Au2AlBSe4 [I-4], on the lattice of Ag2AlBSe4 by WC+SOC (remark: doubtful: the gap is so narrow that the bands may be crossed or inverted) => computed smallest direct gap 0.122 eV